Calculated properties

r2SCAN+U predicts that monoclinic FeNi2O3 (#15) has a V/N of 9.6 Å³/atom.

r2SCAN predicts that hexagonal K2NaP (#194) has a V/N of 30.2 Å³/atom.